compound, space group, system, method, remark, result
Ru(0001)-(2×2) with 0.25 ML of O in hcp sites, -, "O atom (in C12H9Co2O6; bonded to C, and to Ru of the surface; O-C 1.28 Å, O-surface Ru 2.11 Å) of reacted dicobalt hexacarbonyl tert-butylacetylene (split into C12H9Co2O6 (on O and Ru) and H (on Ru)), coverage 0.57 × 10¹⁴ cm⁻²", RPBE ΔSCF on r2SCAN+rVV10 geometries, "its lab check passed, but had no case like this; other products may be lower", "core-level O 1s binding energy (from the Fermi level, calibrated to one measured line) 530.55 eV"
amorphous HfO2 with a surface OH density of 6.7 nm⁻², -, "band of the bend of OH bonded to two Hf (the 5th highest in wavenumber of 7 such; 2 modes per cell) at the reacting site after the step O-HfCl3* + H2O → O-HfCl2(OH)* + HCl (earlier: HfCl4 binds at O-H and loses Cl as HCl), A_cell = 1.2 nm²", PBEsol, "not checked against measurements; one small patch, and a learned potential made the glass; the product may have lower forms; rough, from few k-points", "infrared intensity (per cell, summed over both in-plane directions) 290 km/mol"
aqueous cleavage of the Si-N bond of SiCl(OH)2-NHSiH3 (a cluster model of nitride with leftover Cl) by two HF, -, "associative reaction path, 1 M etchant as a preformed complex, 3 added explicit waters", r2SCAN-D4/SMD//B3LYP-D4, this method missed its lab check; the change with temperature is unreliable; ωB97M-V's Si-N barriers are far below those from measured etch rates, "log10 of the Eyring rate per bond in s⁻¹ (80 °C, 1 mol/L of preassociated etchant) 4.6"
amorphous In-Ga oxide (In:Ga = 1:5), -, "Ga atom (neighbours O at 1.79, 1.79, 1.87 and 1.94 Å; nearest metal Ga at 2.69 Å; 2.29 Å from the defect) at interstitial H (charge +1; as a hydroxyl; nearest metals Ga at 2.3 Å, Ga at 2.5 Å, In at 2.5 Å, Ga at 2.6 Å and Ga at 3.0 Å)", r2SCAN, such values missed their lab check; a learned potential made the glass, quadrupole coupling C_Q of ⁷¹Ga 30.9 MHz; field-gradient asymmetry η 0.56
"Cl-Si(100) surface (2×1, 1 Cl on each dimer atom)", -, "etch step Cl2(g) → Cl (held as an anion, near the surface but with no covalent bond to it) + Cl (on the site's own Si and its neighbour Si), with the surface's Si-Si parted (the first reaction of Cl2 near the Si-Ge back bond of (*Ge)(*Si)(*SiCl)SiCl; Ge in place of one of the site's Si neighbours), 1.18 nm² slab model", r2SCAN+rVV10, not checked against measurements, adsorption energy before reaction (negative if bound) -0.18 eV; reaction energy (from the separated reactants to the product) -0.25 eV
Rh(C2H4)2Cp/O3/H2 thermal ALD process for Rh on Rh(100), -, "doses: 10 Pa for 2 s then 100 Pa for 10 s then 100 Pa for 10 s, with 5 s purges", a mean-field microkinetic model on r2SCAN+rVV10//rev-vdW-DF2 (worse than guessing on published processes), "this model missed its lab check; the precursor already loosens a ligand as it lands; the model has no sink for the precursor's carbon, so any that stays limits growth; saturation is unsure, as dense layers rebuild the surface; self-limited growth", net Rh growth per cycle (200 °C) 2.0 atoms/nm²; net Rh growth per cycle (300 °C) 2.0 atoms/nm²; net Rh growth per cycle (400 °C) 2.0 atoms/nm²
monoclinic ZrO2, P21/c, "Co on Zr's site, charge +1, spin 2, about C1 symmetry, nucleus: O with 1 Co at 1.73 Å and 2 Zr at 2.25 to 2.26 Å, 1.73 Å from the atom with the most spin", HSE06, "a lower, rearranged state exists; the ground state is unsure", principal ¹⁷O hyperfine value (smallest in size) 0.20 MHz; principal ¹⁷O hyperfine value (middle in size) -7.86 MHz; principal ¹⁷O hyperfine value (largest in size) -28.2 MHz; core-polarization part of the isotropic ¹⁷O hyperfine coupling 11.8 MHz
gaseous PMe2(NHMe), -, name: dimethyl(methylamino)phosphine, G0W0@ωB97X-D3(BJ)//ωB97X-D3(BJ), not checked against measurements, "binding energy of occupied level 12 (counted from the highest, with levels of like energy grouped) 22.1 eV; binding energy of occupied level 13 (counted from the highest, with levels of like energy grouped) 23.5 eV; binding energy of occupied level 14 (counted from the highest, with levels of like energy grouped) 27.6 eV"
near-interface N_O in an a-HfO2/a-InGa3Zn2O8 stack, -, "d = 0.1 Å from interface 1 into a-InGa3Zn2O8, first shell 2 Hf / 1 In", HSE06, one site in one model; the glass itself may hold the carrier; includes a wider rearrangement of the stack; not converged with the cell's size; this method missed its lab check; includes rebonding, vertical level above valence band of amorphous InGa3Zn2O8 (charge +5 to +4) 3.68 eV; relaxation energy after the vertical transition (charge +5 to +4) 1.72 eV; vertical level above valence band of amorphous InGa3Zn2O8 (charge +4 to +5) 0.57 eV; relaxation energy after the vertical transition (charge +4 to +5) 1.38 eV; mass-weighted displacement ΔQ between the charge states (+5/+4) 7.2 amu^½ Å
H elimination from adsorbed SiH2Cl2 to adsorbed SiHCl2 on Si-terminated IrSi(011) (lattice axes b < a < c) carrying 5.1 F/nm², -, lateral cell area: 1.57 nm², rev-vdW-DF2, this method missed its lab check on clean surfaces' barriers, reverse activation barrier from the separately adsorbed products 1.45 eV
interstitial H near SiO2 on Si-strained Si0.5Ge0.5(001), -, "0.6 Å from interface 1 in a-SiO2, bonded to 2 Si for q = +1 and to 1 Si for q = -1", HISS, one site in one model; its rebonding leaves an atom further out short of a bond; the same calculation in HSE06 missed its lab check, effective correlation energy U (charge 0) -0.07 eV
wurtzite ZnO, P6_3mc, "pair made of Ag on the Zn site and N on the O site, charge 0, spin 1, about C1 symmetry, nucleus: Zn with 3 O at 1.95 Å and 1 N at 2.08 Å, 2.08 Å from the atom with the most spin", DD-PBE0 on HSE06 geometries, the ground state is unsure; the isotropic part lacks core polarization, isotropic ⁶⁷Zn hyperfine coupling a -8.45 MHz; axial ⁶⁷Zn hyperfine coupling b (A∥ = a + 2b) 4.32 MHz